Relaxed structures from a DFT study of CHCCHCHCO adsorbed on Ir(100)

They can include metastable forms and reference structures, such as a clean host or a free molecule. Learned potentials proposed many of the starting structures, and made any amorphous part.

A slab (C5H3Ir80O), relaxed in rev-vdW-DF2 with the first 48 atoms held:
89
Lattice="10.9144 0 0 0 10.9144 0 0 0 25" pbc="T T F"
Ir 0 0 6
Ir 2.729 0 6
Ir 5.457 0 6
Ir 8.186 0 6
Ir 0 2.729 6
Ir 2.729 2.729 6
Ir 5.457 2.729 6
Ir 8.186 2.729 6
Ir 0 5.457 6
Ir 2.729 5.457 6
Ir 5.457 5.457 6
Ir 8.186 5.457 6
Ir 0 8.186 6
Ir 2.729 8.186 6
Ir 5.457 8.186 6
Ir 8.186 8.186 6
Ir 1.364 1.364 7.929
Ir 4.093 1.364 7.929
Ir 6.822 1.364 7.929
Ir 9.55 1.364 7.929
Ir 1.364 4.093 7.929
Ir 4.093 4.093 7.929
Ir 6.822 4.093 7.929
Ir 9.55 4.093 7.929
Ir 1.364 6.822 7.929
Ir 4.093 6.822 7.929
Ir 6.822 6.822 7.929
Ir 9.55 6.822 7.929
Ir 1.364 9.55 7.929
Ir 4.093 9.55 7.929
Ir 6.822 9.55 7.929
Ir 9.55 9.55 7.929
Ir 0 0 9.859
Ir 2.729 0 9.859
Ir 5.457 0 9.859
Ir 8.186 0 9.859
Ir 0 2.729 9.859
Ir 2.729 2.729 9.859
Ir 5.457 2.729 9.859
Ir 8.186 2.729 9.859
Ir 0 5.457 9.859
Ir 2.729 5.457 9.859
Ir 5.457 5.457 9.859
Ir 8.186 5.457 9.859
Ir 0 8.186 9.859
Ir 2.729 8.186 9.859
Ir 5.457 8.186 9.859
Ir 8.186 8.186 9.859
Ir 1.366 1.37 11.833
Ir 4.096 1.359 11.816
Ir 6.822 1.37 11.822
Ir 9.546 1.358 11.814
Ir 1.366 4.097 11.811
Ir 4.096 4.089 11.817
Ir 6.825 4.085 11.817
Ir 9.549 4.085 11.81
Ir 1.353 6.827 11.82
Ir 4.096 6.829 11.811
Ir 6.827 6.823 11.812
Ir 9.54 6.825 11.811
Ir 1.371 9.548 11.84
Ir 4.089 9.546 11.833
Ir 6.82 9.55 11.816
Ir 9.547 9.556 11.816
Ir 5.455 0 13.639
Ir 8.188 0 13.636
Ir 10.908 0.007 13.643
Ir 5.451 2.724 13.642
Ir 8.197 2.723 13.64
Ir 5.49 5.459 13.628
Ir 8.187 5.453 13.63
Ir 5.469 8.188 13.643
Ir 8.18 8.191 13.64
Ir 2.734 0.007 13.65
Ir 0.017 2.739 13.716
Ir 2.708 2.743 13.718
Ir 10.849 5.446 13.689
Ir 2.845 5.469 13.688
Ir 2.715 8.155 13.72
Ir 10.912 8.187 13.69
C 1.31 4.958 15.103
C 1.339 3.496 15.169
C 0.559 7.863 15.628
C 2.196 5.918 15.715
C 2.001 7.396 15.654
H 1.357 2.992 16.148
H 2.568 7.926 16.434
H 2.922 5.561 16.455
O 10.802 8.133 16.589

A slab (C5H3Ir80O), relaxed in rev-vdW-DF2 with the first 48 atoms held:
89
Lattice="10.9144 0 0 0 10.9144 0 0 0 25" pbc="T T F"
Ir 0 0 6
Ir 2.729 0 6
Ir 5.457 0 6
Ir 8.186 0 6
Ir 0 2.729 6
Ir 2.729 2.729 6
Ir 5.457 2.729 6
Ir 8.186 2.729 6
Ir 0 5.457 6
Ir 2.729 5.457 6
Ir 5.457 5.457 6
Ir 8.186 5.457 6
Ir 0 8.186 6
Ir 2.729 8.186 6
Ir 5.457 8.186 6
Ir 8.186 8.186 6
Ir 1.364 1.364 7.929
Ir 4.093 1.364 7.929
Ir 6.822 1.364 7.929
Ir 9.55 1.364 7.929
Ir 1.364 4.093 7.929
Ir 4.093 4.093 7.929
Ir 6.822 4.093 7.929
Ir 9.55 4.093 7.929
Ir 1.364 6.822 7.929
Ir 4.093 6.822 7.929
Ir 6.822 6.822 7.929
Ir 9.55 6.822 7.929
Ir 1.364 9.55 7.929
Ir 4.093 9.55 7.929
Ir 6.822 9.55 7.929
Ir 9.55 9.55 7.929
Ir 0 0 9.859
Ir 2.729 0 9.859
Ir 5.457 0 9.859
Ir 8.186 0 9.859
Ir 0 2.729 9.859
Ir 2.729 2.729 9.859
Ir 5.457 2.729 9.859
Ir 8.186 2.729 9.859
Ir 0 5.457 9.859
Ir 2.729 5.457 9.859
Ir 5.457 5.457 9.859
Ir 8.186 5.457 9.859
Ir 0 8.186 9.859
Ir 2.729 8.186 9.859
Ir 5.457 8.186 9.859
Ir 8.186 8.186 9.859
Ir 4.11 1.347 11.837
Ir 1.362 1.369 11.805
Ir 6.822 1.375 11.82
Ir 9.534 1.35 11.832
Ir 1.367 4.092 11.818
Ir 4.084 4.093 11.818
Ir 6.82 4.105 11.82
Ir 9.558 4.092 11.81
Ir 1.365 6.818 11.822
Ir 4.083 6.817 11.808
Ir 6.822 6.828 11.823
Ir 9.555 6.814 11.812
Ir 1.363 9.542 11.808
Ir 4.098 9.545 11.809
Ir 9.544 9.545 11.808
Ir 6.825 9.562 11.806
Ir 0.015 -0.001 13.63
Ir 2.708 0.006 13.632
Ir 0.004 2.731 13.636
Ir 2.723 2.722 13.637
Ir 5.459 2.731 13.635
Ir 8.194 2.744 13.638
Ir 0.01 5.454 13.638
Ir 8.205 5.457 13.633
Ir 2.696 8.218 13.63
Ir 10.891 8.184 13.634
Ir 5.408 0.014 13.69
Ir 8.248 0.02 13.696
Ir 5.516 5.399 13.726
Ir 2.736 5.488 13.724
Ir 8.174 8.208 13.705
Ir 5.407 8.218 13.76
C 6.802 8.931 15.131
O 6.852 10.328 15.206
C 4.026 5.888 15.252
C 5.032 6.9 15.299
H 3.878 5.273 16.154
C 6.728 8.214 16.403
C 5.862 7.166 16.465
H 7.345 8.538 17.245
H 5.759 6.548 17.362

A slab (C5H3Ir80O), relaxed in rev-vdW-DF2 with the first 48 atoms held:
89
Lattice="10.9144 0 0 0 10.9144 0 0 0 25" pbc="T T F"
Ir 0 0 6
Ir 2.729 0 6
Ir 5.457 0 6
Ir 8.186 0 6
Ir 0 2.729 6
Ir 2.729 2.729 6
Ir 5.457 2.729 6
Ir 8.186 2.729 6
Ir 0 5.457 6
Ir 2.729 5.457 6
Ir 5.457 5.457 6
Ir 8.186 5.457 6
Ir 0 8.186 6
Ir 2.729 8.186 6
Ir 5.457 8.186 6
Ir 8.186 8.186 6
Ir 1.364 1.364 7.929
Ir 4.093 1.364 7.929
Ir 6.822 1.364 7.929
Ir 9.55 1.364 7.929
Ir 1.364 4.093 7.929
Ir 4.093 4.093 7.929
Ir 6.822 4.093 7.929
Ir 9.55 4.093 7.929
Ir 1.364 6.822 7.929
Ir 4.093 6.822 7.929
Ir 6.822 6.822 7.929
Ir 9.55 6.822 7.929
Ir 1.364 9.55 7.929
Ir 4.093 9.55 7.929
Ir 6.822 9.55 7.929
Ir 9.55 9.55 7.929
Ir 0 0 9.859
Ir 2.729 0 9.859
Ir 5.457 0 9.859
Ir 8.186 0 9.859
Ir 0 2.729 9.859
Ir 2.729 2.729 9.859
Ir 5.457 2.729 9.859
Ir 8.186 2.729 9.859
Ir 0 5.457 9.859
Ir 2.729 5.457 9.859
Ir 5.457 5.457 9.859
Ir 8.186 5.457 9.859
Ir 0 8.186 9.859
Ir 2.729 8.186 9.859
Ir 5.457 8.186 9.859
Ir 8.186 8.186 9.859
Ir 1.38 1.353 11.79
Ir 4.095 1.362 11.819
Ir 9.551 1.357 11.807
Ir 1.361 4.099 11.813
Ir 4.084 4.096 11.819
Ir 6.808 4.091 11.828
Ir 9.526 4.106 11.796
Ir 1.373 6.83 11.808
Ir 4.1 6.825 11.807
Ir 6.84 6.806 11.836
Ir 9.556 6.823 11.811
Ir 4.102 9.547 11.813
Ir 9.556 9.546 11.819
Ir 1.367 9.551 11.829
Ir 6.823 9.557 11.82
Ir 6.837 1.381 11.851
Ir 5.429 2.733 13.645
Ir 2.729 5.473 13.636
Ir 5.438 5.463 13.64
Ir 0.006 8.164 13.641
Ir 2.738 8.175 13.637
Ir 5.454 8.185 13.638
Ir 8.193 8.2 13.638
Ir 5.449 10.91 13.642
Ir 8.195 10.898 13.643
Ir 0.031 0.009 13.697
Ir 2.718 0.01 13.702
Ir 2.713 2.738 13.697
Ir 8.167 2.689 13.689
Ir 10.877 2.717 13.691
Ir 8.175 5.513 13.701
Ir 10.899 5.451 13.701
C 10.216 4.056 15.126
C 1.399 0.702 15.182
C 1.288 2.155 15.201
O 8.821 4.121 15.224
H 1.411 0.151 16.136
C 1.058 2.97 16.395
C 0.052 3.889 16.376
H 1.654 2.791 17.296
H 10.682 4.472 17.256

A slab (C5H3Ir80O), relaxed in rev-vdW-DF2 with the first 48 atoms held:
89
Lattice="10.9144 0 0 0 10.9144 0 0 0 25" pbc="T T F"
Ir 0 0 6
Ir 2.729 0 6
Ir 5.457 0 6
Ir 8.186 0 6
Ir 0 2.729 6
Ir 2.729 2.729 6
Ir 5.457 2.729 6
Ir 8.186 2.729 6
Ir 0 5.457 6
Ir 2.729 5.457 6
Ir 5.457 5.457 6
Ir 8.186 5.457 6
Ir 0 8.186 6
Ir 2.729 8.186 6
Ir 5.457 8.186 6
Ir 8.186 8.186 6
Ir 1.364 1.364 7.929
Ir 4.093 1.364 7.929
Ir 6.822 1.364 7.929
Ir 9.55 1.364 7.929
Ir 1.364 4.093 7.929
Ir 4.093 4.093 7.929
Ir 6.822 4.093 7.929
Ir 9.55 4.093 7.929
Ir 1.364 6.822 7.929
Ir 4.093 6.822 7.929
Ir 6.822 6.822 7.929
Ir 9.55 6.822 7.929
Ir 1.364 9.55 7.929
Ir 4.093 9.55 7.929
Ir 6.822 9.55 7.929
Ir 9.55 9.55 7.929
Ir 0 0 9.859
Ir 2.729 0 9.859
Ir 5.457 0 9.859
Ir 8.186 0 9.859
Ir 0 2.729 9.859
Ir 2.729 2.729 9.859
Ir 5.457 2.729 9.859
Ir 8.186 2.729 9.859
Ir 0 5.457 9.859
Ir 2.729 5.457 9.859
Ir 5.457 5.457 9.859
Ir 8.186 5.457 9.859
Ir 0 8.186 9.859
Ir 2.729 8.186 9.859
Ir 5.457 8.186 9.859
Ir 8.186 8.186 9.859
Ir 1.363 1.37 11.812
Ir 4.101 1.367 11.817
Ir 6.816 1.365 11.822
Ir 9.55 1.363 11.816
Ir 1.361 4.083 11.811
Ir 4.101 4.091 11.81
Ir 6.828 4.089 11.814
Ir 9.544 4.09 11.816
Ir 1.359 6.81 11.82
Ir 4.089 6.824 11.81
Ir 6.816 6.823 11.832
Ir 9.552 6.828 11.84
Ir 9.555 9.546 11.833
Ir 1.357 9.554 11.811
Ir 4.097 9.553 11.817
Ir 6.827 9.553 11.816
Ir 2.727 0.032 13.628
Ir 10.912 0.012 13.643
Ir 2.733 2.73 13.63
Ir 5.463 2.74 13.64
Ir 8.186 2.73 13.636
Ir 10.91 2.723 13.64
Ir 8.179 5.451 13.643
Ir 5.461 10.908 13.641
Ir 8.186 10.912 13.638
Ir 2.741 5.392 13.689
Ir 0 5.455 13.691
Ir 5.448 5.474 13.715
Ir 0.032 8.172 13.72
Ir 5.444 8.166 13.718
Ir 8.179 8.191 13.65
Ir 2.717 8.302 13.688
C 3.23 6.766 15.103
C 4.692 6.795 15.169
C 0.319 6.02 15.629
C 0.792 7.461 15.654
C 2.271 7.652 15.715
H 5.196 6.815 16.147
H 0.266 8.031 16.434
H 2.631 8.376 16.457
O 0.041 5.353 16.592

A slab (C5H3Ir80O), relaxed in rev-vdW-DF2 with the first 48 atoms held:
89
Lattice="10.9144 0 0 0 10.9144 0 0 0 25" pbc="T T F"
Ir 0 0 6
Ir 2.729 0 6
Ir 5.457 0 6
Ir 8.186 0 6
Ir 0 2.729 6
Ir 2.729 2.729 6
Ir 5.457 2.729 6
Ir 8.186 2.729 6
Ir 0 5.457 6
Ir 2.729 5.457 6
Ir 5.457 5.457 6
Ir 8.186 5.457 6
Ir 0 8.186 6
Ir 2.729 8.186 6
Ir 5.457 8.186 6
Ir 8.186 8.186 6
Ir 1.364 1.364 7.929
Ir 4.093 1.364 7.929
Ir 6.822 1.364 7.929
Ir 9.55 1.364 7.929
Ir 1.364 4.093 7.929
Ir 4.093 4.093 7.929
Ir 6.822 4.093 7.929
Ir 9.55 4.093 7.929
Ir 1.364 6.822 7.929
Ir 4.093 6.822 7.929
Ir 6.822 6.822 7.929
Ir 9.55 6.822 7.929
Ir 1.364 9.55 7.929
Ir 4.093 9.55 7.929
Ir 6.822 9.55 7.929
Ir 9.55 9.55 7.929
Ir 0 0 9.859
Ir 2.729 0 9.859
Ir 5.457 0 9.859
Ir 8.186 0 9.859
Ir 0 2.729 9.859
Ir 2.729 2.729 9.859
Ir 5.457 2.729 9.859
Ir 8.186 2.729 9.859
Ir 0 5.457 9.859
Ir 2.729 5.457 9.859
Ir 5.457 5.457 9.859
Ir 8.186 5.457 9.859
Ir 0 8.186 9.859
Ir 2.729 8.186 9.859
Ir 5.457 8.186 9.859
Ir 8.186 8.186 9.859
Ir 4.091 1.362 11.819
Ir 6.806 1.353 11.79
Ir 9.549 1.357 11.807
Ir 1.378 4.091 11.828
Ir 4.102 4.096 11.819
Ir 6.825 4.098 11.813
Ir 9.574 4.106 11.797
Ir 1.346 6.806 11.836
Ir 4.085 6.825 11.806
Ir 6.813 6.829 11.809
Ir 9.544 6.823 11.811
Ir 4.084 9.547 11.813
Ir 9.545 9.546 11.82
Ir 1.362 9.557 11.82
Ir 6.819 9.551 11.829
Ir 1.349 1.381 11.851
Ir 2.756 2.733 13.645
Ir 2.747 5.464 13.64
Ir 5.456 5.473 13.636
Ir 2.732 8.185 13.638
Ir 5.448 8.175 13.636
Ir 8.179 8.165 13.641
Ir 10.908 8.2 13.638
Ir 2.737 10.91 13.642
Ir 10.905 10.898 13.643
Ir 5.468 0.01 13.701
Ir 8.155 0.008 13.697
Ir 0.018 2.688 13.69
Ir 5.473 2.738 13.698
Ir 8.223 2.716 13.69
Ir 0.01 5.514 13.702
Ir 8.201 5.452 13.702
C 8.885 4.056 15.125
C 6.785 0.699 15.182
C 6.901 2.15 15.202
O 10.28 4.122 15.222
H 6.769 0.147 16.135
C 7.133 2.963 16.396
C 8.138 3.884 16.377
H 6.54 2.781 17.298
H 8.422 4.466 17.258
